Calculated properties

| compound | system | functional | remark | result |
|---|---|---|---|---|
| nitrided SiO2 on 4H-SiC(11-20) | interstitial H (charge +1; 3.1 Å into the amorphous SiO2 from the interface; nearest its centre are H at 0.0 Å, O at 1.0 Å and Si at 2.3 Å) in a stack | PBEsol on HSE06 geometries | atoms' shifts narrowly missed their lab check; one small model of the interface | initial-state O 1s binding-energy shift caused by the defect (one atom 3.4 Å from the defect's centre) 1.19 eV; initial-state O 1s binding-energy shift caused by the defect (one atom 3.5 Å from the defect's centre, the lower in value of 2 sorts there) 0.44 eV; initial-state O 1s binding-energy shift caused by the defect (one atom 3.5 Å from the defect's centre, the higher in value of 2 sorts there) 1.23 eV |
| a-HfO2-coated a-SiO2 | interstitial H (charge -1; 5.2 Å into the amorphous HfO2 from the interface; nearest its centre are H at 0.0 Å, Hf at 2.0 Å and Hf at 2.1 Å) in a stack | PBEsol on HSE06 geometries | atoms' shifts narrowly missed their lab check; one small model of the interface; includes a wider rearrangement of the stack | initial-state O 1s binding-energy shift caused by the defect (one atom 2.4 Å from the defect's centre) -0.32 eV; initial-state O 1s binding-energy shift caused by the defect (one atom 2.5 Å from the defect's centre) 0.07 eV; initial-state O 1s binding-energy shift caused by the defect (one atom 3.1 Å from the defect's centre, the lower in value of 2 sorts there) -0.43 eV; initial-state O 1s binding-energy shift caused by the defect (one atom 3.1 Å from the defect's centre, the higher in value of 2 sorts there) -0.02 eV; initial-state Hf 4f binding-energy shift caused by the defect (one atom 3.1 Å from the defect's centre) -0.44 eV; initial-state O 1s binding-energy shift caused by the defect (one atom 3.2 Å from the defect's centre) -0.13 eV |
| a-Al2O3-coated a-InGaZnO4 | O vacancy with added 2 F (charge 0; 2.3 Å into the amorphous Al2O3 from the interface; nearest its centre are F at 1.0 Å, F at 1.3 Å and Al at 1.6 Å) in a stack | PBEsol on HSE06 geometries | atoms' shifts narrowly missed their lab check; one small model of the interface | initial-state O 1s binding-energy shift caused by the defect (one atom 2.7 Å from the defect's centre) 0.10 eV; initial-state O 1s binding-energy shift caused by the defect (one atom 2.9 Å from the defect's centre) -0.25 eV; initial-state O 1s binding-energy shift caused by the defect (one atom 3.0 Å from the defect's centre, the 3rd highest in value of 3 sorts there) -0.36 eV; initial-state O 1s binding-energy shift caused by the defect (one atom 3.0 Å from the defect's centre, the 2nd highest in value of 3 sorts there) 0.09 eV; initial-state O 1s binding-energy shift caused by the defect (one atom 3.0 Å from the defect's centre, the highest in value of 3 sorts there) 0.22 eV; initial-state O 1s binding-energy shift caused by the defect (one atom 3.3 Å from the defect's centre) 0.14 eV |
| a-HfO2-coated a-Al2O3 | O vacancy (charge 0; 5.1 Å into the amorphous Al2O3 from the interface; nearest its centre are Al at 1.5 Å, Al at 1.8 Å and Al at 2.0 Å) in a stack | PBEsol on HSE06 geometries | atoms' shifts narrowly missed their lab check; one small model of the interface | initial-state O 1s binding-energy shift caused by the defect (mean over 2 atoms 2.7 Å from the defect's centre) -0.14 eV; initial-state O 1s binding-energy shift caused by the defect (one atom 2.9 Å from the defect's centre) -0.30 eV; initial-state O 1s binding-energy shift caused by the defect (one atom 3.0 Å from the defect's centre, the lower in value of 2 sorts there) -0.13 eV; initial-state O 1s binding-energy shift caused by the defect (one atom 3.0 Å from the defect's centre, the higher in value of 2 sorts there) 0.02 eV; initial-state Al 2p binding-energy shift caused by the defect (one atom 3.2 Å from the defect's centre) 0.17 eV; initial-state Al 2p binding-energy shift caused by the defect (one atom 3.3 Å from the defect's centre) -0.05 eV |
| β-Ga2O3(-201) capped with amorphous Al2O3 | interstitial H (charge +1; 4.0 Å into the β-Ga2O3 from the interface; nearest its centre are H at 0.0 Å, O at 1.0 Å and O at 2.3 Å) in a stack | PBEsol on HSE06 geometries | atoms' shifts narrowly missed their lab check; one small model of the interface; the glass has partly ordered | initial-state O 1s binding-energy shift caused by the defect (one atom 3.1 Å from the defect's centre) 0.64 eV; initial-state O 1s binding-energy shift caused by the defect (one atom 3.2 Å from the defect's centre) 0.32 eV; initial-state Ga 2p binding-energy shift caused by the defect (one atom 3.2 Å from the defect's centre) 0.35 eV |
| nitrided SiO2 on Si(001) | regular Si-Si bond with added N (charge -1; 1.0 Å into the Si from the interface; nearest its centre are N at 0.5 Å, Si at 1.6 Å and Si at 1.6 Å) in a stack | PBEsol on HSE06 geometries | atoms' shifts narrowly missed their lab check; one small model of the interface | initial-state O 1s binding-energy shift caused by the defect (one atom 4.5 Å from the defect's centre) -0.54 eV |
| Si4O5N2/Si(001) | Si dangling bond (backed by two N and one O) with B in place of the Si (charge 0; 4.0 Å into the amorphous Si4O5N2 from the interface; nearest its centre are B at 0.0 Å, O at 1.4 Å and N at 1.5 Å) in a stack | PBEsol on HSE06 geometries | atoms' shifts narrowly missed their lab check; one small model of the interface | initial-state O 1s binding-energy shift caused by the defect (one atom 1.4 Å from the defect's centre) 0.03 eV; initial-state N 1s binding-energy shift caused by the defect (one atom 1.5 Å from the defect's centre, the lower in value of 2 sorts there) 0.04 eV; initial-state N 1s binding-energy shift caused by the defect (one atom 1.5 Å from the defect's centre, the higher in value of 2 sorts there) 0.14 eV; initial-state Si 2p binding-energy shift caused by the defect (one atom 2.2 Å from the defect's centre) -0.05 eV; initial-state Si 2p binding-energy shift caused by the defect (one atom 2.9 Å from the defect's centre) 0.19 eV; initial-state Si 2p binding-energy shift caused by the defect (one atom 3.0 Å from the defect's centre) 0.02 eV |
| a-Al2O3-coated a-In3GaZn2O8 | O vacancy with added 2 F (charge 0; 0.7 Å into the amorphous In3GaZn2O8 from the interface; nearest its centre are F at 1.2 Å, F at 1.2 Å and Al at 1.5 Å) in a stack | PBEsol on HSE06 geometries | atoms' shifts narrowly missed their lab check; one small model of the interface | initial-state O 1s binding-energy shift caused by the defect (one atom 2.9 Å from the defect's centre, the higher in value of 2 sorts there) 0.28 eV; initial-state O 1s binding-energy shift caused by the defect (one atom 3.0 Å from the defect's centre) 0.02 eV; initial-state O 1s binding-energy shift caused by the defect (one atom 3.1 Å from the defect's centre) 0.01 eV; initial-state Al 2p binding-energy shift caused by the defect (one atom 3.2 Å from the defect's centre, the lower in value of 2 sorts there) 0.12 eV; initial-state Al 2p binding-energy shift caused by the defect (one atom 3.2 Å from the defect's centre, the higher in value of 2 sorts there) 0.39 eV; initial-state O 1s binding-energy shift caused by the defect (one atom 3.4 Å from the defect's centre) -0.04 eV |
| HfO2 on Si(001) | Si dangling bond (backed by three Si) with added O (charge -1; 0.1 Å into the amorphous HfO2 from the interface; nearest its centre are O at 0.8 Å, Si at 0.8 Å and Si at 2.5 Å) in a stack | PBEsol on HSE06 geometries | atoms' shifts narrowly missed their lab check; one small model of the interface | initial-state O 1s binding-energy shift caused by the defect (one atom 3.2 Å from the defect's centre, the lower in value of 2 sorts there) -0.38 eV; initial-state O 1s binding-energy shift caused by the defect (one atom 3.2 Å from the defect's centre, the higher in value of 2 sorts there) -0.30 eV; initial-state Si 2p binding-energy shift caused by the defect (one atom 3.7 Å from the defect's centre) -0.10 eV; initial-state O 1s binding-energy shift caused by the defect (one atom 3.9 Å from the defect's centre) -0.07 eV; initial-state O 1s binding-energy shift caused by the defect (one atom 4.0 Å from the defect's centre) -0.13 eV; initial-state Hf 4f binding-energy shift caused by the defect (one atom 4.0 Å from the defect's centre) -0.20 eV |
| amorphous InGaZnO4 capped with amorphous SiO2 (model no. 2) | Mg on Ga's site with added H (charge 0; 3.3 Å into the amorphous InGaZnO4 from the interface; nearest its centre are O at 1.1 Å, O at 2.0 Å and Ga at 2.0 Å) in a stack | PBEsol on HSE06 geometries | atoms' shifts narrowly missed their lab check; one small model of the interface | initial-state O 1s binding-energy shift caused by the defect (one atom 3.8 Å from the defect's centre, the higher in value of 2 sorts there) -0.02 eV; initial-state Ga 2p binding-energy shift caused by the defect (one atom 3.9 Å from the defect's centre) 0.13 eV; initial-state O 1s binding-energy shift caused by the defect (one atom 4.2 Å from the defect's centre) 0.15 eV; initial-state In 3d binding-energy shift caused by the defect (one atom 4.6 Å from the defect's centre) 0.00 eV; initial-state In 3d binding-energy shift caused by the defect (one atom 5.1 Å from the defect's centre) -0.02 eV |